Y3NiIn3Sn2 in P-62m, (10-10) surface, 19.5 Å film; PBEsol; electron work function: 3.51 eV
SrPdZnSn2(100) slab in P4/nmm, d_slab = 4.5 Å; PBEsol; electron work function: 3.90 eV